HSE06//r²SCAN+rVV10 predicts that Ge(100)-(2×1), with one H on each dimer atom, after replacing 1.6 H per nm² by F (1.28 nm² cell) (remark: r2SCAN+rVV10 missed its lab check on level shifts) has a valence band edge of the top half of the slab, referenced to the vacuum level of -5.70 eV and a lowest unoccupied state in the upper half of the slab, referenced to the vacuum level of -3.93 eV.
DFT (r2SCAN) gives substitutional Sb (Sb_W) in cubic tungsten (Pm-3n, cubic) (the lowest of the inequivalent sites) (remark: not checked against measurements) a Sb defect formation energy (reference: elemental bulk Sb) of 1.93 eV.
hybrid DFT (HSE06) predicts that a complex of a Ge substitutional on Si and a vanadium substitutional on Si in 4H-silicon carbide (4H polytype, charge 0, spin 1/2, on the hexagonal site of Si and the quasi-cubic site of Si, about Cs symmetry, nucleus: V with 4 C at 1.95 to 1.98 Å, part of the defect and with the most spin) (remark: transition-metal guests' couplings missed their lab check; the orbital term is left out, and may be large) has an A(⁵¹V) principal value (smallest in magnitude) of 29.7 MHz, a ⁵¹V principal hyperfine parameter Aii of intermediate magnitude of 32.5 MHz, a principal ⁵¹V hyperfine coupling constant of largest magnitude of -252 MHz and a core-polarization contribution to the isotropic ⁵¹V hyperfine coupling constant of -251 MHz.
HISS gives the C_Si defect near the SiO2/4H-SiC interface, polar-face model 3 (6.4 Å into the 4H-SiC from interface 2, the C face, (000-1), of 4H-SiC against SiO2, at a site bonded to 4 C) (remark: one site in one model; shallow levels aren't counted) a most stable charge state from the VBM to the CBM of 4H-SiC of 0.00 e.
HSE06-D3//r²SCAN+rVV10 gives octafluorocyclobutane adsorbed on a free monolayer of WS2 (coverage 0.72 per nm², intact) (remark: not checked against measurements) a ΔE_ads (negative means binding) of -0.34 eV.
TASK on r²SCAN geometries predicts that BAs:S (F-43m, [S] = 1.1×10²¹ cm⁻³, 3.12% of the As sublattice) (periodic array of neutral dopants, at the undoped r2SCAN lattice, no spin-orbit coupling) (remark: the same calculation in HSE06 missed its lab check) has an optical effective mass of the undoped host in the rigid-band approximation at the same electron concentration of 0.347 mₑ and a bare plasma energy for the same number of electrons in the rigid bands of the undoped host of 2.13 eV.
RPBE ΔSCF on r²SCAN+rVV10 geometries gives an N atom (in NO2; bonded to 2 O) of reacted HNO3 (split into NO2 (on Cu) and OH (on Cu)) on clean Cu(111) (coverage 1.14 per nm²) (remark: not checked against measurements; other products may be lower) an EB(N 1s) + Φ(adsorbate-free surface) − EB(N 1s of N bonded to 3 O in gas-phase HNO3) of -8.88 eV.
HSEsol predicts that a Lu–Sn defect pair (Lu_Hf–Sn_Hf) in monoclinic hafnium dioxide (in its lowest form at each charge) (remark: not checked against measurements) has an algebraically smallest eigenvalue of Pij, the elastic dipole tensor, in the -1 charge state with EF at the valence-band edge (positive if the crystal expands) of 3.4 eV, an intermediate principal value of the elastic dipole tensor (positive = expansive) for charge state -1, Fermi level at the VBM of 7.0 eV and a most positive principal value of the elastic dipole tensor for charge state -1, Fermi level pinned at the VBM (positive for an expansive defect) of 13.4 eV.
LAK on r²SCAN geometries predicts that an O atom (bonded to 2 Ga and 1 Zn; 1.77 Å from the defect) at interstitial H (charge +1; as a hydroxyl; nearest metals Zn at 2.3 Å, Zn at 2.4 Å, Zn at 2.5 Å, Ga at 2.8 Å and Zn at 2.8 Å) in amorphous In-Ga-Zn oxide (In:Ga:Zn = 1:3:6) (remark: such values missed their lab check; a learned potential made the glass) has a ¹⁷O QCC (C_Q) of -2.95 MHz.
DD-r²SCAN predicts that B on Be's site in wurtzite BeO (P63mc) (net spin 0 μB at charge +1 and 1 μB at charge 0) (remark: one charge is never the lowest (negative U); one vibration describes it poorly; from an extrapolated curve; such values missed their lab check) has a Huang–Rhys factor in charge state 0, starting from the geometry of charge state +1 of 51.
RPBE//r²SCAN+rVV10 gives the etch step (*O)HfF3 + H2O(g) → *OH + HfF3(OH)(g) (H2O breaking the last Hf-O back bond; once the site has reacted with 2 HF; Hf in place of the reacting Si atom; the site also has a dative bond to *OH) on α-cristobalite SiO2(101) surface with 4.9 single silanols/nm² (1.63 nm² cell) (remark: r2SCAN+rVV10 missed its lab check on barriers; a higher saddle may lie on the way; a lower path may exist; the reference surface relaxed to a lower form; the saddle covers only part of the step) an E_act (adsorbed reactants → TS) of 1.11 eV, a ΔE‡ measured from the separated reactants of 0.88 eV and a ΔE_overall (maximum of later-state minus earlier-state energy, incl. desorption) of 1.11 eV.
r²SCAN+rVV10 gives a 2-atom Pd cluster on β-Si3N4(10-10) with 4.5 NH2 and 4.5 NH per nm² (lowest form found, unreacted with the surface) (remark: this method missed its lab check) a per-atom atomisation energy of the adsorbed cluster into gas-phase atoms, leaving the clean slab of 2.13 eV.
DFT (r2SCAN) gives an O atom (bonded to 4 In; 2.85 Å from the defect) at an O vacancy holding one H (charge +1; as H on metal; the missing O was bonded to 3 In; nearest metals In at 2.1 Å, In at 2.3 Å, In at 2.4 Å, Zn at 3.1 Å and In at 3.8 Å) in amorphous In-Zn oxide (In:Zn = 5:1) (remark: not checked against measurements; a learned potential made the glass; without the cell's charged background, about 0.2 eV higher per unit of positive charge; with the core hole its sign may differ) an O 1s BE shift (initial state only) vs. mean O BE of the defect-free film of 0.11 eV and an initial-state contribution to the O 1s binding energy shift, referenced to the same atom with no defect present of 0.09 eV.
PW6B95-D3(BJ)//ωB97X-D3(BJ) gives the protolytic elimination of CH4 from Si(CH3)3(OH) + H2O to form Si(CH3)2(OH)2 in the gas phase (remark: the same calculation in ωB97M-V missed its lab check on activation energies) an activation enthalpy ΔH‡ at 298 K for the singlet pathway from isolated reactants of 174.6 kJ/mol.
PBEsol on r²SCAN geometries gives a struck In lattice atom in cubic indium(III) phosphide (F-43m, cubic) (bonded to 4 P, 144-atom cell at 0 K, kicked along [-1 -0.72 0.65], 11° from pointing at a bonded neighbour, on a line that passes 0.5 Å from the P atom 2.5 Å ahead, one trajectory after a recoil of 17.2 eV) (remark: not checked against measurements) a maximum potential energy along the trajectory relative to the perfect crystal of 12.19 eV.
DFT (r2SCAN) gives an In atom (neighbours O at 2.05, 2.11, 2.15, 2.17, 2.31 and 2.59 Å; nearest metal Zn at 3.06 Å; 5.27 Å from the defect) at an O vacancy holding one H (charge 0; as H on metal; the missing O was bonded to 1 In, 1 Ga and 1 Zn; nearest metals Ga at 1.9 Å, Zn at 1.9 Å, In at 2.5 Å, Ga at 2.6 Å and In at 2.9 Å) in InGaZnO4 (amorphous) (remark: a learned potential made the glass; it may ionize in a larger cell; this form is never the stable one in HSE06) an integrated s spin density within the atom's PAW sphere of 0.004 electrons, a p-orbital spin population in the atom's PAW sphere of 0.002 electrons and a d component of the site-projected spin magnetisation (PAW sphere) of 0.000 electrons.